Calculated properties

| Compound | Space group | Case | Theory | Remark | Result | experiment |
|---|---|---|---|---|---|---|
| TlSbO2 | P4mm, #99 | -1.5% biaxial strain in the (001) plane | PBE+D3(BJ) | without LO-TO splitting | highest zone-center phonon 485 cm-1 | - |
| GaSr2AsN4 | P4mm, #99 | - | PET-OMat-S (machine-learned potential) | - | shear modulus (Hill average) 35.84 GPa; Young's modulus (Hill average) 96.49 GPa; elastic constant C11 143.3 GPa; elastic constant C12 138.0 GPa; elastic constant C13 49.05 GPa; elastic constant C33 185.8 GPa | - |
| KGaSSe | P3m1 | - | PBE+D3(BJ) | - | density of states within about 0.2 eV of the Fermi level 0.716 states/eV per atom | - |
| Zr4C3N | R-3m, #166 | -0.8% biaxial strain in the (10-10) plane | DFT (PBE) | - | volume 12.7 Å³/atom | - |
| Al2AgCu | P-6m2 | - | DFT (PBEsol) | - | density of states within about 0.2 eV of the Fermi level 0.311 states/eV per atom; mean Fermi velocity 8.298 10⁵ m/s; shear modulus (Hill average) 35.20 GPa; Young's modulus (Hill average) 95.50 GPa; elastic constant C11 145.3 GPa; elastic constant C12 99.82 GPa | - |
| PbSrHfZrO6 | F-43m | - | HSE06@PBE | - | theoretical smallest direct gap 4.696 eV | - |
| ordered Mg0.5Zn0.5O | P3m1, #156 | +2% biaxial strain in the (0001) plane, other dimensions held | rigid-ion Morse (force field) | - | lowest optical phonon at the zone centre (negative if imaginary) 143.8 cm⁻¹ | - |
| NiPdMnFe | Pmmm, #47 | - | DFT (PBEsol) | - | density of states within about 0.2 eV of the Fermi level 0.966 states/eV per atom; mean Fermi velocity 3.305 10⁵ m/s; spin polarisation near the Fermi level -58.47 %; largest spin moment on one atom 3.798 μB | - |
| SnTaSe4 | - | 2D slab | revPBE | - | work function 5.09 eV | - |
| Ta4Sn4C5Ge3 | P3m1, #156 | - | optB88-vdW | - | theoretical band gap 0.00 eV | - |
| TiNi4Si3 | R3, #146 | - | DFT (PBE) | - | density of states within about 0.2 eV of the Fermi level 0.669 states/eV per atom | - |
| copper (Cu) | - | - | PBE+D3 | doubtful | longitudinal speed of sound in a polycrystal 5.178 km/s; transverse speed of sound in a polycrystal 2.638 km/s; elastic Debye temperature 392.6 K | longitudinal speed of sound = 4.76 km/s (293 K, ultrasonic), transverse speed of sound = 2270 m/s, or 2.27 km/s (298 K, rolled), Debye temperature = 340 K (approximate) |
| CaMgZn4As4 | P2/m | -3.6% biaxial strain in the (001) plane | DFT (PBEsol) | - | energy relative to the unstrained cell 21.63 meV/atom; mean in-plane stress, positive in tension -5.102 GPa | - |
| ordered SnS0.25Se0.5Te0.25 | C2/m, #12 | - | PET-OMAD-S (machine-learned potential) | - | bulk modulus 50 GPa | - |
| MoVNbO8 | Cm, #8 | +1% uniaxial strain along [001] | PET-OMat-S (machine-learned potential) | - | energy relative to the unstrained cell 0.279 meV/atom; uniaxial stress, positive in tension 0.645 GPa | - |
| Ge5Si11 | Pm | - | DFT (PBE) | doubtful: the gap is so narrow that the bands may be inverted | electron effective mass 0.29 m_e | - |